Simulation summary

amorphous InGaZnO4 with 6.9 OH per nm², surface Ga atom (bonded to 4 O, and to N of the adsorbate; 2.3 Å below the adsorbate-free surface's top heavy atom) beside intact adsorbed NH3, coverage 0.86 per nm² by r2SCAN ΔSCF on r2SCAN+rVV10 geometries (remark: its lab check passed, but had no case like this; one small patch, and a learned potential made the glass; the surface is metastable, as it has a lower form; its calibration, in a metal, may not carry over) -> Ga 2p3/2 core-electron binding energy (CEBE) from the adsorbate-free substrate's vacuum level on a scale anchored to one measured line 1122.23 eV